Calculated properties

## YFeNi2Pt2 [#38]
DFT (PBEsol) results
average distance between Pt and its 6 nearest neighbours: 2.540 angstrom

## LaZnPt4 [#65]
DFT (PBEsol) results
average distance between Pt and its 6 nearest neighbours: 2.677 angstrom

## LaNi2Pt3 [Cmmm]
DFT (PBE) results
average distance between Pt and its 6 nearest neighbours: 2.652 angstrom

## TaPtSe4 [#15]
PBE+D3(BJ) results
average distance between Pt and its 6 nearest neighbours: 2.565 angstrom

## Ta2ZrPtSe8 [#5]
PBE+D3(BJ) results
average distance between Pt and its 6 nearest neighbours: 2.575 angstrom
average distance between Zr and its 6 nearest neighbours: 2.673 angstrom

## Pd3PtHg2Te6 [#12]
DFT (PBEsol) results
average distance between Pt and its 6 nearest neighbours: 2.696 angstrom
average distance between Pd and its 6 nearest neighbours: 2.705 angstrom

## Pt6GeSi5 [#6]
DFT (PBE) results
average distance between Pt and its 6 nearest neighbours: 2.550 angstrom